{"formula": "SnGePb6", "sg": "Pmm2", "case": "at 1.5 GPa", "xc": "DFT-r2SCAN", "DOS near E_F (about ±0.2 eV) [states/eV per atom]": 0.233}
{"formula": "C4H4O2", "sg": "P2_1", "case": "1 GPa", "xc": "DFT (LDA)", "computed bandgap [eV]": 3.39}
{"formula": "Hf3In2 intermetallic", "sg": "R-3m", "xc": "DFT-r2SCAN", "ΔE_f [eV per atom]": -0.14}
{"formula": "LiGeBiSe3", "sg": "Cm", "xc": "DFT-HSE06", "volumetric mass density [g/cc]": 5.976, "nearest-neighbor distance averaged over all atoms [Å]": 2.682, "a-axis lattice constant [Å]": 14.34, "b [Å]": 8.142, "c [Å]": 10.01, "angle β between the conventional lattice vectors a and c [deg]": 90.35}
{"formula": "tantalum disulfide", "case": "2D sheet, +2.4% in-plane uniaxial strain perpendicular to the shortest lattice vector, other dimensions fixed", "xc": "DFT-r2SCAN", "nearest-neighbor distance averaged over all atoms [Å]": 2.478, "thickness t measured between outermost atomic centres [Å]": 3.077, "shortest Ta nearest-neighbour distance [Å]": 2.478, "longest center-to-vertex distance in the Ta coordination polyhedron [Å]": 2.496}
{"formula": "MnTiSb2", "sg": "P-3m1", "case": "on the lattice of MnHfSb2", "xc": "HSE12", "computed bandgap [eV]": 0.00}
{"formula": "silver iridium bromide Ag2IrBr6", "sg": "R-3", "xc": "r2SCAN+D3(BJ)", "cell volume per atom [Å³ per atom]": 26.1}
{"formula": "zinc sulfide", "sg": "P3m1", "case": "+1% equibiaxial strain in (10-10)", "xc": "PET-OMAD-S (machine-learned potential)", "E(ε) − E(0) [meV/atom]": 1.566, "mean biaxial stress (tension positive) [GPa]": 1.308}